DFT results

* LiCa2CuH6 (space group Fm-3m): r2SCAN shifted to the HSE06 gap zero-frequency electronic refractive index 2.56, high-frequency dielectric constant 6.53, RI at 589 nm 3.03, photon energy hν at the 1 per micron onset of direct absorption 1.72 eV, computed E_onset − Eg 0.72 eV, photon energy hν at the 10 per micron onset of direct absorption 2.33 eV
* NaTiGe(PO4)3 (space group R-3): r2SCAN shifted to the HSE06 gap zero-frequency electronic refractive index 1.73, high-frequency dielectric constant 2.98, RI at 589 nm 1.76, birefringence in the long-wavelength limit 0.015, 589 nm birefringence 0.015, constringence 33
* K2TaCl4F2 (space group C2/m): r2SCAN+rVV10 shifted to the HSE06 gap zero-frequency electronic refractive index 1.70, high-frequency dielectric constant 2.89, RI at 589 nm 1.74, birefringence in the long-wavelength limit 0.115, 589 nm birefringence 0.149, photon energy hν at the 1 per micron onset of direct absorption 2.82 eV
* C8H7EuO9S (space group P-1): r2SCAN+rVV10 shifted to the HSE06 gap zero-frequency electronic refractive index 1.71, high-frequency dielectric constant 2.92, RI at 589 nm 1.77, birefringence in the long-wavelength limit 0.224, 589 nm birefringence 0.288, photon energy hν at the 1 per micron onset of direct absorption 2.68 eV
* C18H17NO (space group P-1): r2SCAN+rVV10 shifted to the HSE06 gap zero-frequency electronic refractive index 1.80, high-frequency dielectric constant 3.23, RI at 589 nm 1.84, birefringence in the long-wavelength limit 0.196, 589 nm birefringence 0.224, constringence 22
* KNiNpS3 (space group Cmcm): r2SCAN shifted to the HSE06 gap zero-frequency electronic refractive index 2.57, high-frequency dielectric constant 6.60, RI at 589 nm 3.28, birefringence in the long-wavelength limit 0.585, 589 nm birefringence 1.686, photon energy hν at the 1 per micron onset of direct absorption 1.96 eV
* Li4RuSbO6 (space group C2): r2SCAN shifted to the HSE06 gap zero-frequency electronic refractive index 2.05, high-frequency dielectric constant 4.22, RI at 589 nm 2.29, birefringence in the long-wavelength limit 0.252, 589 nm birefringence 0.533, photon energy hν at the 1 per micron onset of direct absorption 2.28 eV
* K2Pb2O3 (space group I213): r2SCAN shifted to the HSE06 gap zero-frequency electronic refractive index 2.17, high-frequency dielectric constant 4.70, RI at 589 nm 2.37, photon energy hν at the 1 per micron onset of direct absorption 2.46 eV, computed E_onset − Eg 0.12 eV, photon energy hν at the 10 per micron onset of direct absorption 3.16 eV
* stillwellite-type BaBAsO5: r2SCAN shifted to the HSE06 gap zero-frequency electronic refractive index 1.70, high-frequency dielectric constant 2.89, RI at 589 nm 1.72, birefringence in the long-wavelength limit 0.025, 589 nm birefringence 0.026, constringence 63
* AuNb(PO4)2 (space group C2/m): r2SCAN shifted to the HSE06 gap zero-frequency electronic refractive index 1.83, high-frequency dielectric constant 3.34, RI at 589 nm 1.90, birefringence in the long-wavelength limit 0.035, 589 nm birefringence 0.052, photon energy hν at the 1 per micron onset of direct absorption 2.66 eV
* Na2CdO2 (space group P21/c): r2SCAN shifted to the HSE06 gap zero-frequency electronic refractive index 1.87, high-frequency dielectric constant 3.51, RI at 589 nm 2.03, birefringence in the long-wavelength limit 0.119, 589 nm birefringence 0.120, photon energy hν at the 1 per micron onset of direct absorption 2.33 eV
* PrNdGeI2 (space group P3m1): r2SCAN+rVV10 shifted to the HSE06 gap zero-frequency electronic refractive index 3.67, high-frequency dielectric constant 13.5, RI at 589 nm 2.15, birefringence in the long-wavelength limit 1.123, 589 nm birefringence 1.253, photon energy hν at the 1 per micron onset of direct absorption 0.69 eV
* Ba2Cu3F10 (space group C2/m): r2SCAN shifted to the HSE06 gap zero-frequency electronic refractive index 1.59, high-frequency dielectric constant 2.53, RI at 589 nm 1.62, birefringence in the long-wavelength limit 0.009, 589 nm birefringence 0.017, constringence 25
* Li4AlSbO6 (space group C2): r2SCAN shifted to the HSE06 gap zero-frequency electronic refractive index 1.75, high-frequency dielectric constant 3.07, RI at 589 nm 1.77, birefringence in the long-wavelength limit 0.040, 589 nm birefringence 0.042, constringence 59
* sumanene (C21H12): r2SCAN+rVV10 shifted to the HSE06 gap zero-frequency electronic refractive index 2.03, high-frequency dielectric constant 4.11, RI at 589 nm 2.14, birefringence in the long-wavelength limit 0.462, 589 nm birefringence 0.563, constringence 12
* KCu(SO4)2 (space group P-1): r2SCAN shifted to the HSE06 gap zero-frequency electronic refractive index 2.09, high-frequency dielectric constant 4.38, RI at 589 nm 2.91, birefringence in the long-wavelength limit 0.737, 589 nm birefringence 1.989, photon energy hν at the 1 per micron onset of direct absorption 2.15 eV